Calculated properties

Within HSE06 hybrid DFT, iron at the titanium position ($\mathrm{Fe_{Ti}}$) in rutile TiO$_{2}$ (spin magnetic moments of 4 and 5 μB in charge states 0 and -1, respectively) (remark: depends on the cell's size; such values missed their lab check) is found to have an effective phonon energy ħΩ in charge state 0, along the 0/-1 configuration coordinate of 33 meV, a ΔE$_{rel}$ at q = -1, initial geometry q = 0 of 1.34 eV, a mean number of phonons emitted (Huang–Rhys factor) on relaxing in charge state -1 from the charge 0 geometry of 32, an effective phonon energy ħΩ in charge state -1, along the 0/-1 configuration coordinate of 36 meV and a full width at half maximum of the emission band at 0 K for electron capture at charge 0 of 0.60 eV.